Simulation summary

gas-phase reaction V(NtBu)H3 → V(NtBu)H2 + H by PBE0-D3(BJ) (remark: not checked against measurements) -> BDE at 298 K 212.5 kJ/mol, ΔS(298 K, 1 bar) for the reaction 127 J/(mol K)
amorphous Al2O3 (7.2 F nm⁻²), ligand transfer F* + SiHCl(CH3)2 → H* + SiFCl(CH3)2, which hands H to a top Al atom (originally bonded to 2 O and 2 F), 1.11 nm² surface cell by rev-vdW-DF2//r2SCAN+rVV10 (remark: not checked against measurements; one patch of a glass that a learned potential made; the surface is metastable, as it has a lower form) -> adsorption energy of the reactant in the initial state, negative when bound -0.78 eV, overall reaction energy, separated reactants to separated products 0.31 eV, reaction energy with products still adsorbed, relative to the separated reactants -0.18 eV, desorption energy of the gaseous reaction product 0.49 eV
adsorbate-free Ru (0001) facet, C atom (bonded to 3 H and C) of intact adsorbed SiMe3(OEt), surface concentration Γ = 0.99 nm⁻² by r2SCAN on r2SCAN+rVV10 geometries (remark: at best metastable, as a reacted form is lower) -> C Bader charge (ground state) -0.01 e, Bader atomic charge q(C) in the core-hole final state, hole charge counted -1.13 e, screening electrons gained by the adsorbate with the core hole (Bader count, which overstates charge transfer) 0.37
gaseous IrO, name: iridium monoxide by ωB97M-V//ωB97X-D3(BJ) (remark: not checked against measurements; a ground state's spin is unsure) -> VIE 9.37 eV, adiabatic ionization energy 9.36 eV
bare TiN(100), reaction RuO4 → RuO3* + O* at a full inhibitor layer of pyridine (bound by pyridine → C5H4N* + ½ H2; 4.5 per nm²), less one molecule per cell,, 1.78 nm² cell, gas at 10 Pa by transition-state theory on rev-vdW-DF2//r2SCAN+rVV10 (remark: not checked against measurements; its electronic state is in doubt; with estimated vibrations) -> k_B T² d ln k/dT for the reaction from the adsorbed state at 250 °C 0.45 eV, log10 of the rate constant from the adsorbed state in s⁻¹ at 250 °C 8.9, log10 of the rate constant of the reverse reaction in s⁻¹ at 250 °C 10.0, log10 of the forward rate per site in s⁻¹ at 250 °C, ignoring the reverse reaction 4.3
amorphous oxide with a metal composition of In:Ga:Zn = 3:1:2, O atom (bonded to 2 In, 1 Ga and 1 Zn; 2.54 Å from the defect) at interstitial H (charge -1; as H on metal; nearest metals In at 1.8 Å, Ga at 2.2 Å, Zn at 2.3 Å, In at 3.1 Å and In at 3.3 Å) by DFT (r2SCAN) (remark: such values missed their lab check; a learned potential made the glass; usually not the lowest form at this charge) -> C_Q(¹⁷O) 3.39 MHz, EFG tensor asymmetry 0.51
clean NiAl(110) surface, F atom (bonded to Mo; F-Mo 1.87 Å) of intact adsorbed MoF6, surface concentration Γ = 1.08 nm⁻² by RPBE ΔSCF on r2SCAN+rVV10 geometries (remark: not checked against measurements; partly dissociated, with a bond stretched by over 18%) -> F 1s binding energy shift relative to F bonded to Mo in gas-phase MoF6 (work function of the adsorbate-free surface added) -5.01 eV
gas-phase EI fragmentation GeCl2I2 + e⁻ → [GeCl2I]⁺ + I + 2e⁻ by ωB97M-V//ωB97X-D3(BJ) (remark: not checked against measurements) -> thermodynamic threshold energy at 0 K 10.48 eV